DFT results

| Crystal | Space group | Case | Method | Result |
|---|---|---|---|---|
| Mg3IrO6 | R-3 | - | r²SCANh | computed band gap 1.72 eV |
| Ce$_{3}$Th$_{4}$O$_{14}$ | C2/m | - | HSE06 | computed band gap 3.54 eV |
| NaZr$_{3}$N$_{4}$ | R-3m | (0001) surface plane | r²SCAN | adsorption energy of whole NH3 in r2SCAN -0.79 eV |
| Ta2WBe2 | P4/mbm | - | r²SCAN | density 13.94 g/cm³; energy above competing phases -22 meV/atom; cohesive energy 6.54 eV/atom; states at Fermi level 0.40 per eV per atom |
| Sr$_{3}$LaMn$_{2}$O$_{8}$ | Amm2 | - | r²SCAN | volume 13.2 Å³ per atom |
| SrIr$_{2}$O$_{6}$ | Pnma | (201) surface plane | r²SCAN | surface energy 1.10 J/m² |
| sigma-phase Ta$_{2}$Ir | - | (221) surface plane | r²SCAN | surface energy 3.01 J/m² |
| TaPt$_{12}$Sn$_{3}$ | P4/mmm | - | r²SCAN | volume 16.2 Å³ per atom |
| ilmenite-type CaSnO$_{3}$ | - | - | the study of doping limits (r²SCAN, against HSE06's band edges) | p-type doping limit above the valence-band top 1.71 eV; n-type doping limit below the conduction-band bottom 0.14 eV |
| ScNiGa5 | P4/mmm | (102) surface, no spin | r²SCAN | surface energy 1.07 J/m² |
| BaMgPb$_{11}$ | C2/m | - | r²SCAN+rVV10 | volume 31.6 Å³ per atom |
| Cu$_{7}$RuV$_{8}$O$_{32}$ | P1 | - | r²SCAN+U+rVV10 | volume 10.6 Å³ per atom |
| Ni$_{5}$Ge$_{2}$ | P6$_{3}$cm | - | r²SCAN | density 9.06 g/cm³; energy above competing phases 15 meV/atom; cohesive energy 4.67 eV/atom; states at Fermi level 0.59 per eV per atom |
| C15 HfW$_{2}$ | Fd-3m | (111) surface plane | r²SCAN | surface energy 3.46 J/m² |
| Pr$_{3}$Re$_{2}$O$_{9}$ | P-1 | (113) surface plane | r²SCAN | surface energy 1.00 J/m² |
| ordered Sr$_{1.5}$Ca$_{1.5}$Ru$_{2}$O$_{7}$ | P1 | - | r²SCAN | volume 12.6 Å³ per atom |